Simulation summary

Task: estimate the LC-ωPBE-D3(BJ)/SMD//B3LYP-D4 with no outer waters result for the aqueous conversion of [TaCl2(OH)4]⁻ (octahedral, singlet) to [TaOCl2(OH)2(H2O)]⁻ (octahedral, singlet) (water gained or lost referenced to the liquid) (remark: not checked against measurements).
Answer: Gibbs energy change under standard-state conditions at 25 °C 9.5 kJ mol⁻¹

Task: estimate the r2SCAN+rVV10 result for a shorted capacitor of polar (Pca21) Hf0.5Zr0.5O2 (111) between Rh(111) electrodes (6 cation planes thick, ordered alloy, fcc Rh strained to fit the film, abrupt single-domain model, polarization counted from cubic fluorite, polarized from bottom to top, with one O vacancy just under cation plane 2 from the bottom (by its place in the cubic fluorite), on a site that is fourfold in the bulk, one per 45 Å², neutral cell, planes counted from the interface that the polarization points away from) (remark: not checked against measurements; the defect is spread over several sites).
Answer: electronic density of states D(E$_{F}$) in cation layer 1 0.075 per eV per cation, electronic density of states D(E$_{F}$) in cation layer 2 0.0030 per eV per cation, electronic density of states D(E$_{F}$) in cation layer 3 0.00013 per eV per cation, electronic density of states D(E$_{F}$) in cation layer 4 0.00023 per eV per cation, electronic density of states D(E$_{F}$) in cation layer 5 0.0046 per eV per cation and electronic density of states D(E$_{F}$) in cation layer 6 0.079 per eV per cation

Task: estimate the harmonic transition-state theory on rev-vdW-DF2 result for Mo(CO)$_{2}$* → Mo(CO)* + CO* on Mo(110) precovered with 10.7 N atoms/nm² (1.12 nm² surface supercell) (remark: this method missed its lab check on clean surfaces' barriers; the surface itself rearranges; the layer has a lower arrangement that the search missed; the barrier may be too high, as the path starts above the reactants' lowest state; the layer rearranges into a higher form than its reference, and a lower one may exist).
Answer: log10 of the rate constant of the forward reaction in s⁻¹ at 200 °C -4.4, log10 of the rate constant of the forward reaction in s⁻¹ at 300 °C -1.4, log10 of the rate constant of the forward reaction in s⁻¹ at 400 °C 0.6 and log10(k$_{rev}$/s⁻¹) at 300 °C, per site at unit coverages -6.2

Q: What does r²SCAN give for Ge$_\text{Ga}$ in beta-Ga$_{2}$O$_{3}$ (defect charge +1, Ga site with CN = 4, host d(Ga–O) = 1.84–1.87 Å) (remark: such values missed their lab check)?
A: The O 1s binding energy shift from the defect-free crystal in the initial-state approximation, for one atom 1.8 Å from the defect centre (lower value of 2 site types at this distance) is 0.82 eV, the initial-state ΔE$_{B}$(O 1s) w.r.t. perfect crystal (avg. of 3 atoms at r = 1.8 Å from defect center, higher-valued of 2 site types at this r) is 1.07 eV, the initial-state O 1s core-level binding energy shift relative to the pristine crystal, averaged over 2 atoms at 3.3 Å from the defect center (lower value of 2 inequivalent site types at that distance) is 0.29 eV, the O 1s BE(defective) − BE(pristine), initial state only, single atom, higher-valued of 2 kinds of site at 3.3 Å from the defect centre is 0.35 eV and the O 1s binding energy shift relative to defect-free bulk in the initial-state approximation (single atom 3.4 Å from the defect centre) is 0.33 eV.